When WMo (Cmme, No. 67) (at a pressure of 3 GPa) is calculated with LDA, the electronic density of states near the Fermi level (within about 0.2 eV) is 0.561 states/eV per atom and the Fermi-surface average of v_F is 7.434 10⁵ m/s. We ran LDA on Ag6AlPb (Pmm2, No. 25) and found that its electronic density of states near the Fermi level (within about 0.2 eV) is 0.272 states/eV per atom. When LaSe (Fm-3m, No. 225) (lattice fixed to that of LaTe) is calculated with PBE, the electronic density of states near the Fermi level (within about 0.2 eV) is 0.668 states/eV per atom, the Fermi-surface average of v_F is 6.796 10⁵ m/s, the G_VRH is 15.19 GPa, the E_VRH is 38.18 GPa, the single-crystal elastic constant C11 is 59.94 GPa and the single-crystal elastic constant C12 is 9.23 GPa. When Sn9Si (R3m, No. 160) is calculated with PBE+D3(BJ) (remark: doubtful), the electronic density of states near the Fermi level (within about 0.2 eV) is 0.069 states/eV per atom.